Calculated properties

Formula  System  Functional  Remark  Result
O vacancy with 2 added H atoms near the amorphous HfO2/amorphous In2O3 interface  1.0 Å into the amorphous HfO2 from interface 1  r2SCAN  one site in one model; a lower structure may be missing; the passivant doesn't stay bonded at the defect; not checked against measurements  reaction energy for defect passivation using H2 molecules as source or sink of atoms, Fermi level at the middle of the amorphous In2O3 band gap (exothermic negative) -2.94 eV
an O vacancy with added 2 H near the interface of amorphous Al2O3 on amorphous InGaZnO4  6.6 Å into the amorphous InGaZnO4 from interface 2  r2SCAN  one site in one model; a lower structure may be missing; the passivant doesn't stay bonded at the defect; a nearby site is lower; a lower state of another sort isn't counted; an unsure charge correction; not checked against measurements  reaction energy for defect passivation using H2 molecules as source or sink of atoms, Fermi level at the middle of the amorphous InGaZnO4 band gap (exothermic negative) -2.77 eV
Si dangling bond (backed by two Si and one Ge) with added H near the interface of HfO2/SiO2 on Si0.5Ge0.5(001) strained to Si  0.6 Å into the Si0.5Ge0.5 from interface 4, the lower (001) face of Si0.5Ge0.5 against SiO2  r2SCAN  one site in one model; a lower structure may be missing; the same calculation in HSE06 missed its lab check  ΔE_rxn for passivation at E_F = (E_C + E_V)/2 of Si0.5Ge0.5 (molecular H2 reservoir, negative = exothermic) -0.86 eV
near-interface C dangling bond (three C–Si back bonds) in model 3 of polar-face 4H-SiC/SiO2 after H addition  0.9 Å into the 4H-SiC from interface 2, the C face, (000-1), of 4H-SiC against SiO2  r2SCAN  one site in one model; a lower structure may be missing; the same calculation in HSE06 missed its lab check  reaction energy ΔE for passivation with H2 molecules as the atom reservoir (ΔE < 0 if exothermic, E_F at midgap in 4H-SiC) -1.99 eV
an In vacancy with added 3 H near the interface of amorphous Al2O3 on amorphous In3GaZn2O8  2.3 Å into the amorphous In3GaZn2O8 from interface 1  HSE06  one site in one model; the defect moves or rebonds away from this site; not checked against measurements  reaction energy for defect passivation using H2 molecules as source or sink of atoms, Fermi level at the middle of the amorphous In3GaZn2O8 band gap (exothermic negative) -6.48 eV
an O vacancy with added H near the interface of HfO2/SiO2 on Si0.75Ge0.25(001) strained to Si  0.1 Å into the amorphous SiO2 from interface 1, the upper (001) face of Si0.75Ge0.25 against SiO2  HSE06  one site in one model; not checked against measurements  ΔE_rxn for passivation at E_F = (E_C + E_V)/2 of Si0.75Ge0.25 (molecular H2 reservoir, negative = exothermic) 0.76 eV
an O vacancy with added H near the interface of amorphous Al2O3 on amorphous InGaZn4O7  1.9 Å into the amorphous Al2O3 from interface 1  HISS  one site in one model; a lower structure may be missing; the passivant doesn't stay bonded at the defect; not checked against measurements  reaction energy for defect passivation using H2 molecules as source or sink of atoms, Fermi level at the middle of the amorphous InGaZn4O7 band gap (exothermic negative) -1.55 eV
complex of added hydrogen and a trivalent carbon center (back-bonded to three Si) near the interface in Al2O3-covered 4H-SiC(0001)  1.1 Å into the 4H-SiC from interface 2, the C face, (000-1), of 4H-SiC against Al2O3  HSE06  one site in one model; a lower structure may be missing; this method missed its lab check  reaction energy ΔE for passivation with H2 molecules as the atom reservoir (ΔE < 0 if exothermic, E_F at midgap in 4H-SiC) -1.65 eV
defect complex of an oxygen vacancy and an added hydrogen atom near the a-SiO2/a-InGaZnO4 heterointerface (model 2)  2.1 Å into the amorphous InGaZnO4 from interface 2  HISS  one site in one model; a lower structure may be missing; the passivant doesn't stay bonded at the defect; its depth differs with its charge; not checked against measurements  reaction energy for defect passivation using H2 molecules as source or sink of atoms, Fermi level at the middle of the amorphous InGaZnO4 band gap (exothermic negative) -1.62 eV
N dangling bond (backed by three Ga) with added H near the interface of Si3N4 on the polar faces of Al0.25Ga0.75N  1.0 Å into the Al0.25Ga0.75N from interface 2, the N face, (000-1), of Al0.25Ga0.75N against Si3N4  HISS  one site in one model; a lower structure may be missing; not checked against measurements  ΔE_rxn for passivation at E_F = (E_C + E_V)/2 of Al0.25Ga0.75N (molecular H2 reservoir, negative = exothermic) -2.27 eV
an O vacancy with added H near the interface of amorphous HfO2 on amorphous InGaZn4O7  1.8 Å into the amorphous InGaZn4O7 from interface 1  HISS  one site in one model; a lower structure may be missing; the passivant doesn't stay bonded at the defect; not checked against measurements  reaction energy for defect passivation using H2 molecules as source or sink of atoms, Fermi level at the middle of the amorphous InGaZn4O7 band gap (exothermic negative) -1.86 eV
near-interface Si2O≡Si• center with added H in SiO2/Si(001)  1.3 Å into the Si from interface 1  r2SCAN  one site in one model; a lower structure may be missing; the same calculation in HSE06 missed its lab check  passivation energy relative to H2 molecules (negative if exothermic) with the Fermi level at Si midgap -1.32 eV
Si dangling bond (backed by two Si and one O) with added H near the interface of La-doped HfO2/SiO2 on Si(001)  0.4 Å into the Si from interface 4, the lower (001) face of Si against SiO2  r2SCAN  one site in one model; a lower structure may be missing; the same calculation in HSE06 missed its lab check  passivation energy relative to H2 molecules (negative if exothermic) with the Fermi level at Si midgap -1.33 eV
H-decorated Fe_In defect in the near-interface region of a-Al2O3 on bixbyite In2O3(001)  3.7 Å into the bixbyite In2O3 from interface 1  HISS  one site in one model; not checked against measurements  defect passivation energy for atom exchange with H2 molecules at a mid-gap Fermi level in bixbyite-type In2O3 (negative when exothermic) -1.68 eV
Sn on Ga's site with added H near the interface of amorphous HfO2 on amorphous InGaZnO4  2.9 Å into the amorphous InGaZnO4 from interface 1  r2SCAN  one site in one model; not checked against measurements  reaction energy for defect passivation using H2 molecules as source or sink of atoms, Fermi level at the middle of the amorphous InGaZnO4 band gap (exothermic negative) -1.54 eV
regular Si-Si bond with added 2 H near the interface of Si4O5N2 on Si(001)  1.0 Å into the Si from interface 1  r2SCAN  one site in one model; not checked against measurements  passivation energy relative to H2 molecules (negative if exothermic) with the Fermi level at Si midgap -0.06 eV
Cl on S's site with added H near the interface of amorphous HfO2 on monolayer MoS2  1.3 Å into the monolayer MoS2 from interface 1  r2SCAN+rVV10  one site in one model; not checked against measurements  passivation reaction energy (negative if exothermic) exchanging atoms with H2 molecules (Fermi level at mid-gap of monolayer MoS2) -1.16 eV
O vacancy with 2 added H atoms near the amorphous HfO2/amorphous In3GaZn2O8 interface  2.9 Å into the amorphous In3GaZn2O8 from interface 1  r2SCAN  one site in one model; includes a wider rearrangement of the stack; a lower structure may be missing; the passivant doesn't stay bonded at the defect; not checked against measurements  reaction energy for defect passivation using H2 molecules as source or sink of atoms, Fermi level at the middle of the amorphous In3GaZn2O8 band gap (exothermic negative) -1.55 eV
H-decorated O vacancy near the interface of amorphous Al2O3 on amorphous InGa3Zn2O8  0.4 Å into the amorphous Al2O3 from interface 2  HISS  one site in one model; includes a wider rearrangement of the stack; a lower structure may be missing; the passivant doesn't stay bonded at the defect; not checked against measurements  reaction energy for defect passivation using H2 molecules as source or sink of atoms, Fermi level at the middle of the amorphous InGa3Zn2O8 band gap (exothermic negative) -1.68 eV
an N dangling bond (backed by three Ga) with added H near the interface of Al2SiO5 on GaN(0001)  1.2 Å into the GaN from interface 2, the N face, (000-1), of GaN against Al2SiO5  r2SCAN  one site in one model; a lower structure may be missing; not checked against measurements  ΔE_rxn for passivation at E_F = (E_C + E_V)/2 of GaN (molecular H2 reservoir, negative = exothermic) -2.13 eV
Ge dangling bond (backed by two O and one Ge) with added H near the interface of GeO2 on Ge(001) (model 2)  1.2 Å into the amorphous GeO2 from interface 1  HISS  one site in one model; a lower structure may be missing; not checked against measurements  passivation energy relative to H2 molecules (negative if exothermic) with the Fermi level at Ge midgap -0.82 eV
near-interface Ge2O≡Ge• center with added H in Al2O3/Ge(001)  0.8 Å into the Ge from interface 1, the upper (001) face of Ge against Al2O3  HSE06  one site in one model; a lower structure may be missing; not checked against measurements  passivation energy relative to H2 molecules (negative if exothermic) with the Fermi level at Ge midgap -0.60 eV
Mg on Ga's site with added H near the interface of amorphous HfO2 on amorphous InGa3Zn2O8  2.9 Å into the amorphous InGa3Zn2O8 from interface 1  r2SCAN  one site in one model; not checked against measurements  reaction energy for defect passivation using H2 molecules as source or sink of atoms, Fermi level at the middle of the amorphous InGa3Zn2O8 band gap (exothermic negative) -2.21 eV
N dangling bond (backed by two Si) with added H near the interface of nitrided SiO2 on Si0.75Ge0.25(110) strained to Si  0.2 Å into the Si0.75Ge0.25 from interface 2  HSE06  one site in one model; the defect moves or rebonds away from this site; a lower structure may be missing; this method missed its lab check  ΔE_rxn for passivation at E_F = (E_C + E_V)/2 of Si0.75Ge0.25 (molecular H2 reservoir, negative = exothermic) -1.17 eV
a Si dangling bond (backed by three N) with added H near the interface of SiO2 on Si3N4  6.8 Å into the amorphous Si3N4 from interface 1  r2SCAN  one site in one model; a lower structure may be missing; not checked against measurements  reaction energy for defect passivation using H2 molecules as source or sink of atoms, Fermi level at the middle of the amorphous Si3N4 band gap (exothermic negative) -0.32 eV
O vacancy with 2 added H atoms near the monoclinic HfO2(001)/amorphous SiO2 interface  0.5 Å into the monoclinic HfO2 from interface 2  HISS  one site in one model; includes a wider rearrangement of the stack; a nearby site is lower; a lower state of another sort isn't counted; not checked against measurements  passivation reaction energy (negative if exothermic) exchanging atoms with H2 molecules (Fermi level at mid-gap of monoclinic HfO2) -1.56 eV
O-centered Hf₂O dangling bond near the monolayer WSe2–amorphous HfO2 interface after H addition  1.1 Å into the amorphous HfO2 from interface 1  HSE06+D3(BJ)  one site in one model; a lower structure may be missing; not checked against measurements  passivation reaction energy (negative if exothermic) exchanging atoms with H2 molecules (Fermi level at mid-gap of monolayer WSe2) -0.81 eV